Task: estimate the r²SCAN result for LiYbAs (Pnma).
Answer: average Bader charge of Li 0.85 e, average Bader charge of Yb 1.33 e and average Bader charge of As -2.18 e

Q: What does r²SCAN give for Ti₂Nb₃Al₃ (Pmmm)?
A: The average Bader charge of Ti is 0.98 e, the average Bader charge of Nb is -0.23 e and the average Bader charge of Al is -0.42 e.

Task: estimate the r²SCAN result for Zr₃NiPt₂Ga₂Al (Amm2).
Answer: average Bader charge of Zr 1.72 e, average Bader charge of Ni -1.65 e, average Bader charge of Pt -2.31 e, average Bader charge of Ga -0.16 e and average Bader charge of Al 1.43 e

Task: estimate the r²SCAN result for NiIr₃ (C2/m).
Answer: average Bader charge of Ni 0.35 e and average Bader charge of Ir -0.12 e

Q: What does r²SCAN+rVV10 give for Sb₃SeI₄Cl₃ (P3m1)?
A: The average Bader charge of Sb is 1.25 e, the average Bader charge of Se is -0.60 e, the average Bader charge of I is -0.35 e and the average Bader charge of Cl is -0.58 e.

Q: What does r²SCAN give for Bi12AlO20 (I23)?
A: The average Bader charge of Bi is 1.90 e, the average Bader charge of Al is 2.54 e and the average Bader charge of O is -1.27 e.

Q: What does r²SCAN give for TaPt₉Cu₂ (P4/mmm)?
A: The average Bader charge of Ta is 1.89 e, the average Bader charge of Pt is -0.32 e and the average Bader charge of Cu is 0.47 e.

Q: What does r²SCAN give for Np₂Co₂In (P4/mbm)?
A: The average Bader charge of Np is 1.00 e, the average Bader charge of Co is -0.83 e and the average Bader charge of In is -0.34 e.

Task: estimate the r²SCAN result for TaNiZn (P6̄2m).
Answer: average Bader charge of Ta 0.98 e, average Bader charge of Ni -0.78 e and average Bader charge of Zn -0.20 e

Q: What does r²SCAN+rVV10 give for CaAg8Te6 (R-3)?
A: The average Bader charge of Ag is 0.12 e, the average Bader charge of Ca is 1.42 e and the average Bader charge of Te is -0.39 e.

Task: estimate the r²SCAN result for BaRhIn (Pnma).
Answer: average Bader charge of Ba 1.11 e, average Bader charge of Rh -1.17 e and average Bader charge of In 0.06 e

Q: What does r²SCAN give for Sr₃Pd₂₀Si₆ (Fm3̄m)?
A: The average Bader charge of Sr is 1.36 e, the average Bader charge of Pd is -0.45 e and the average Bader charge of Si is 0.81 e.